Computed values

Task: estimate the DFT-HSE06 result for the Sn_Hf-S_O associate in m-HfO2 (charge +1, spin 1/2, on the O site with 3 Hf at a mean 2.08 Å, about C1 symmetry, nucleus: S with 1 Sn at 2.33 Å, 2 O at 2.37 to 2.61 Å and 3 Hf at 2.48 to 2.88 Å, part of the defect and with the most spin) (remark: this charge is never the stable one).
Answer: quadrupole coupling eQVzz/h of ³³S -27.6 MHz, field-gradient asymmetry η 0.71, net spin on the atom (in its Voronoi cell) 0.481 electrons, net s spin on the atom (in its PAW sphere) 0.013 electrons, net p spin on the atom (in its PAW sphere) 0.316 electrons and net d spin on the atom (in its PAW sphere) 0.005 electrons